At the PET-OMAD-S (machine-learned potential) level, Cu2GaIr (No. 123) shows a softest optical mode frequency at q = 0 (negative if unstable) of 127.2 cm-1.